DFT results

Formula & Space group & Case & Method & Remark & Result \\
\hline
Zr2GaN & P63/mmc & (10-10) slab & r2SCAN & on (10−10), C next to Ga, O to Zr & barrier to splitting adsorbed CO2 in r2SCAN 1.12 eV \\
ScNi6Ge4 & R-3m & (10-11) slab & r2SCAN & on (10−11), C next to Ni, O to Sc & barrier to splitting adsorbed CO2 in r2SCAN 0.88 eV; transition-state energy for splitting CO2 in r2SCAN -0.49 eV \\